| formula | symmetry | functional | result |
|---|---|---|---|
| EuCs2P4O12 | I-4 | r²SCAN shifted to the HSE06 gap | long-wavelength index of refraction 1.56; high-frequency dielectric constant 2.42; RI at 589 nm 1.57; birefringence in the long-wavelength limit 0.014; Δn(589 nm) 0.014; Abbe number V_d 62 |
| Ba3Po2Se | P-3m1 | r²SCAN+rVV10 | hole effective mass in the ab plane 0.58 m0; effective mass of holes in the c direction 1.0 m0 |
| Ga4Mg4Sr3 | Immm | r²SCAN | CIE 1976 lightness 74; a* value 11; colour coordinate b* -4; colour coordinate C* (CIELAB) 12 |
| Y6Mg5In | Cmmm | r²SCAN | V/N 27 Å³/atom |
| GaVPt2 | P4/mmm | r²SCAN | ε_2^inter(3 eV) 21; ε_2^inter(5 eV) 9.6 |
| Sr2GaAl7 | P-4m2 | r²SCAN | theoretical energy band gap 0.0 eV |
| Al10Si2O19 | Pm | r²SCAN | elastic stiffness C46 6.2 GPa |
| BeCsH3 | C2/m | r²SCAN | Be NQCC (absolute value) 0.863 MHz; Be NQR frequency ν_NQR (highest line) 0.440 MHz |